Simulation summary

formula & space group & case & observed & theory & result \\
\hline
monoclinic Mg$_2$FeO$_3$ & P2$_1$/m & - & - & r2SCAN+U & ρ 4.39 g/cm3; formation energy with respect to competing phases 15 meV atom⁻¹ \\
monoclinic Sc$_3$Cu$_5$ & P2$_1$ & no spin & - & r2SCAN & ρ 6.03 g/cm3; atomisation energy per atom 4.16 eV per atom; DOS at the Fermi level 0.612 per eV per atom \\
Pd2C & Pmmn & - & - & r2SCAN & ρ 9.57 g/cm3; formation energy with respect to competing phases 84 meV atom⁻¹; atomisation energy per atom 5.19 eV per atom; DOS at the Fermi level 1.11 per eV per atom \\
triclinic V$_4$MnNiIrSn & P1 & - & - & r2SCAN & ρ 9.10 g/cm3; formation energy with respect to competing phases 74 meV atom⁻¹; atomisation energy per atom 4.94 eV per atom; DOS at the Fermi level 0.53 per eV per atom \\
tetragonal Tl$_2$InTaS$_5$ & I4/m & - & - & r2SCAN & ρ 6.09 g/cm3; formation energy with respect to competing phases 68 meV atom⁻¹; atomisation energy per atom 4.03 eV per atom \\
monoclinic Sc$_4$ZrN$_2$ & C2/m & - & - & r2SCAN & ρ 4.22 g/cm3; formation energy with respect to competing phases 25 meV atom⁻¹; atomisation energy per atom 5.72 eV per atom; DOS at the Fermi level 0.50 per eV per atom \\
trigonal InTiN$_2$ & P3 & - & - & r2SCAN & ρ 6.17 g/cm3; formation energy with respect to competing phases 65 meV atom⁻¹; atomisation energy per atom 5.14 eV per atom; DOS at the Fermi level 0.19 per eV per atom \\
Ag5S3 & P21/m & - & - & r2SCAN+rVV10 & ρ 6.78 g/cm3; formation energy with respect to competing phases 50 meV atom⁻¹; atomisation energy per atom 3.19 eV per atom; DOS at the Fermi level 0.38 per eV per atom \\
monoclinic Sc$_5$Pt$_2$ & C2/c & - & - & r2SCAN & ρ 6.69 g/cm3; formation energy with respect to competing phases 39 meV atom⁻¹; atomisation energy per atom 5.35 eV per atom; DOS at the Fermi level 1.33 per eV per atom \\
monoclinic BaY$_2$Te$_4$ & Cm & - & - & r2SCAN+rVV10 & ρ 5.03 g/cm3; formation energy with respect to competing phases 65 meV atom⁻¹; atomisation energy per atom 4.77 eV per atom \\
orthorhombic Fe$_3$RhO$_6$ & Pna2$_1$ & - & - & r2SCAN+U & ρ 5.64 g/cm3; formation energy with respect to competing phases 33 meV atom⁻¹ \\
SrCuScF6 & P-1 & - & - & r2SCAN & ρ 4.16 g/cm3; formation energy with respect to competing phases 83 meV atom⁻¹; atomisation energy per atom 5.21 eV per atom \\
rhombohedral SrMn(CO$_3$)$_2$ & R-3 & - & - & r2SCAN+U & ρ 3.59 g/cm3; formation energy with respect to competing phases 19 meV atom⁻¹ \\
ZrAsTe & Immm & - & - & r2SCAN+rVV10 & ρ 6.85 g/cm3; formation energy with respect to competing phases -13 meV atom⁻¹; atomisation energy per atom 4.89 eV per atom; DOS at the Fermi level 0.11 per eV per atom \\
monoclinic Zn$_4$HfN$_4$ & C2/m & no spin & - & r2SCAN & ρ 7.37 g/cm3; atomisation energy per atom 3.99 eV per atom \\
Fe2SBr2 & C2/m & - & - & r2SCAN+rVV10 & ρ 4.58 g/cm3; formation energy with respect to competing phases 41 meV atom⁻¹; atomisation energy per atom 3.77 eV per atom; DOS at the Fermi level 0.34 per eV per atom \\
monoclinic CoGa$_6$O & P2$_1$/c & - & - & r2SCAN & ρ 6.32 g/cm3; formation energy with respect to competing phases 77 meV atom⁻¹; atomisation energy per atom 3.53 eV per atom; DOS at the Fermi level 0.17 per eV per atom \\
hexagonal CaAgAl & P-6m2 & - & - & r2SCAN & ρ 4.23 g/cm3; atomisation energy per atom 3.13 eV per atom; DOS at the Fermi level 0.498 per eV per atom \\
scheelite-type ScPO$_4$ & - & - & ScPO4 (pretulite, I41/amd): density = 3.71 g/cm³ (calculated from X-ray cell) & r2SCAN & ρ 4.04 g/cm3; formation energy with respect to competing phases 107 meV atom⁻¹; atomisation energy per atom 6.19 eV per atom \\
Na2Fe3Al3H18 & C2 & - & - & r2SCAN & ρ 2.18 g/cm3; formation energy with respect to competing phases 37 meV atom⁻¹; atomisation energy per atom 2.78 eV per atom \\
Mo2SiO7 & P4/mbm & - & - & r2SCAN+rVV10 & ρ 4.64 g/cm3; formation energy with respect to competing phases 309 meV atom⁻¹; atomisation energy per atom 5.78 eV per atom; DOS at the Fermi level 0.25 per eV per atom \\
orthorhombic Mn$_2$VS$_4$ & Cmmm & - & - & r2SCAN+rVV10 & ρ 3.89 g/cm3; formation energy with respect to competing phases 20 meV atom⁻¹; atomisation energy per atom 4.53 eV per atom; DOS at the Fermi level 0.19 per eV per atom \\
rhombohedral Zr$_2$C & R-3m & - & - & r2SCAN & ρ 6.21 g/cm3; atomisation energy per atom 7.05 eV per atom; DOS at the Fermi level 0.525 per eV per atom \\
triclinic SrInO$_2$(NO$_2$) & P-1 & - & - & r2SCAN & ρ 4.85 g/cm3; formation energy with respect to competing phases 80 meV atom⁻¹; atomisation energy per atom 4.57 eV per atom \\